Computed values

La3Co [Cmcm]; DFT-r2SCAN; log moment slope with log volume 3.44; hydrostatic bulk modulus 23.1 GPa
Cu4MnS4 [I-42m, No. 121]; DFT-r2SCAN; log moment slope with log volume 0.76; hydrostatic bulk modulus 81.8 GPa
Ta2VFe5B2 [P4/mbm, No. 127]; DFT-r2SCAN; log moment slope with log volume 8.26; hydrostatic bulk modulus 210 GPa
Y2Co2In [Cmmm]; DFT-r2SCAN; log moment slope with log volume 0.92; hydrostatic bulk modulus 75.3 GPa
Ti3Co2Al3 [P-62m, No. 189]; DFT-r2SCAN; log moment slope with log volume 3.18; hydrostatic bulk modulus 137 GPa
Ca2Ir2O7 [Fd-3m]; DFT-r2SCAN; log moment slope with log volume 1.15; hydrostatic bulk modulus 178 GPa
Sm2RuGe2 [C2/m, No. 12]; DFT-r2SCAN (remark: 4f moments left out); log moment slope with log volume -1.90; hydrostatic bulk modulus 92.8 GPa
Mn2Fe2IrPtAl2 [P-4m2, No. 115]; DFT-r2SCAN; log moment slope with log volume 0.86; hydrostatic bulk modulus 160 GPa
TiMnPt2Ga2 [P-3m1, No. 164]; DFT-r2SCAN; log moment slope with log volume 0.77; hydrostatic bulk modulus 153 GPa
Co10AlB3 [Fm-3m, No. 225]; DFT-r2SCAN; log moment slope with log volume 1.09; hydrostatic bulk modulus 226 GPa
Ca2MgGe2 [P4/mbm, No. 127]; DFT-r2SCAN; log moment slope with log volume 0.03; hydrostatic bulk modulus 50.2 GPa
Sc2ZrIn [P4/mmm]; DFT-r2SCAN; log moment slope with log volume 0.75; hydrostatic bulk modulus 74.4 GPa